DFT-r2SCAN gives Hg3CdZn2O6 (space group No. 1) a volume of 15 Å³/atom.
OFR2 gives RhIrW2 (space group No. 65) a density of states within about 0.2 eV of the Fermi level of 0.479 states/eV per atom and a mean Fermi velocity of 6.749 10⁵ m/s.
WC gives LuYH4 (space group No. 123) (1 + 1 superlattice) a computed band gap of 0.0 eV.
DFT-HSE06 predicts that AlCuPtRu (space group No. 47) has a volume of 13 Å³/atom.
AM05 predicts that Zn2Mg2Na4Sb3As (space group No. 42) has a formation energy of -0.3 eV/atom.
SOGGA predicts that Mg2CuAlSe4 (space group I-42m) (remark: without LO-TO splitting) has a highest zone-center phonon frequency of 347 cm-1.
DFT (LDA) gives BaSnO3 (space group Imma) a highest zone-centre vibration of the computed cell of 754.5 cm⁻¹.
DFT-HSE06 predicts that Ti2Nb2N3 (space group I4/mmm) has a formation energy of -1.4 eV/atom.